Calculated properties

With transition-state theory on r²SCAN-D4//PBE0-D3(BJ), we obtain for the gas-phase reaction WOF4 + SiH4 → W(O)HF3 + SiH3F (remark: not checked against measurements) a log10 of the rate per molecule in s⁻¹ under 100 Pa of the co-reactant (200 °C) of -7.7, a log10 of the rate per molecule in s⁻¹ under 100 Pa of the co-reactant (300 °C) of -5.8 and a log10 of the rate per molecule in s⁻¹ under 100 Pa of the co-reactant (400 °C) of -4.5.